GGA-PBE gives Pb2SnHfO6 in R3m a conduction-band effective mass of 0.35 mₑ.